- gas-phase addition of CH3OH to WOCl4 to form W(CH3O)(OH)Cl4: ωB97X-D3(BJ) change in entropy from reactants to products at 298 K and 1 bar -149.3 J/(mol K), zero-point energy correction to the reaction enthalpy 3.3 kJ/mol
- β-Ga2O3 (C2/m) with substitutional Sn_Ga at a concentration of 1.6×10²¹ cm⁻³ (4.17% of Ga sites), periodic array of neutral dopants, site beside 6 O, at the undoped r2SCAN lattice, site symmetry m, no spin-orbit coupling: r2SCAN (remark: not checked against measurements) ΔE_VBM (doped minus undoped, host cores aligned) -0.063 eV, Bloch spectral weight of the VB edge 96 %, projection of the VBM state onto Sn 0.0 %, ΔE_CBM (doped minus undoped, host cores aligned) -0.149 eV, spectral weight retained by the conduction band edge 99 %, fraction of the conduction band edge state on tin 4.9 %
- O-site N dopant in amorphous InGaZnO (In/Ga/Zn = 2/2/1), at an O site originally bonded to In at 2.04 Å, In at 2.06 Å, In at 2.07 Å: r2SCAN (remark: a learned potential made the glass; not checked against measurements, and a related check on crystals missed; a single hole may be bound too weakly; one site in one model) effective U of the defect 0.26 eV
- an extra Cu atom in amorphous SiOCN with 11% H, charge -1, mean over cells' lowest sites: r2SCAN (remark: this method missed its lab check; the glass is a bond-switching model) distance from Cu to its nearest neighbor 1.63 Å
- rhodium monosilicide [P213], Si_i defect: PBEsol + transition-state theory with r²SCAN vibrations (remark: the same calculation in r2SCAN missed its lab check on diffusion in compounds; its lowest form is Si on Rh's site plus Rh interstitial) log10 Dd (Dd in cm²/s, diffusivity of the defect itself, T = 300 °C) -6.2
- gaseous Ti(CH2tBu)(NMe2)3: PBE0-D3(BJ) dipole moment μ 1.67 D, highest occupied molecular orbital (HOMO) energy -6.12 eV, theoretical HOMO–LUMO gap 5.59 eV, vibrational zero-point energy 1032.6 kJ/mol, standard absolute molar entropy, 298 K 649 J/(mol K), harmonic vibrational frequency of the most intense IR band 2975 cm^-1
- bare molybdenum(110), Mo(CO)6 adsorbed on a full inhibitor layer of butanethiol (bound by BuSH → C4H9S* + ½ H2; 5.9 per nm²), 1.54 nm² cell: r²SCAN+rVV10 minimum interatomic distance between O of the adsorbed molecule and H of the inhibitor layer 2.63 Å, height of the precursor's Mo relative to the undisturbed layer's topmost non-H atom 3.9 Å, net Bader charge of the adsorbed molecule -0.09 e
- RhAl [Pm-3m], free-standing 0.48 nm diameter [100] nanowire, 4 atoms per repeat, as Al2Rh2: r2SCAN (remark: magnetic here, unlike the bulk, perhaps spuriously) mean relative bond-length change Δd/d0 on relaxing the ideal bulk-truncated structure -4.1 %, max. NW cross-sectional width (nucleus to nucleus) 2.9 Å
- YRh3C [Pm-3m], r2SCAN structure: r²SCAN+SOC ⟨vF⟩ 5.54 ×10⁵ m/s
- the reaction CCC* → C2* + C* on Si-terminated TaSi2(10-12): r²SCAN+rVV10//rev-vdW-DF2 (remark: the same calculation in rev-vdW-DF2 missed its lab check; the surface itself rearranges) activation barrier relative to the adsorbed reactant 1.98 eV
- InGaZnO4 quenched into the amorphous state at 270 K ps⁻¹, H atom (of a hydroxyl; nearest O at 0.977 and 1.81 Å; its O has Zn at 2.15 Å (which has 3 O), In at 2.18 Å (6 O), In at 2.37 Å (5 O)) at interstitial H (charge -1; as a hydroxyl; nearest metals Ga at 2.4 Å, In at 2.5 Å, Zn at 2.5 Å, In at 2.8 Å and In at 2.8 Å): LAK on r²SCAN geometries (remark: such values missed their lab check, which had only other elements; a learned potential made the glass; metals trap two of the electrons, and in HSE06 such forms are almost never as stable as charge +1; includes a lasting rearrangement of the glass) C_Q(²H) 0.255 MHz, asymmetry parameter η of the electric field gradient tensor 0.03
- Si(111) surface with each topmost Si atom bonded to one Br atom, etch step (*Si)3SiBr + H2O(g) → (*Si)2SiBr(OH) + *SiH (H2O breaking the Si-Si back bond), 1.15 nm² cell: r²SCAN+rVV10 r(Si–O) (newly formed bond, product) 1.69 Å, r(Si–H) (newly formed bond, product) 1.54 Å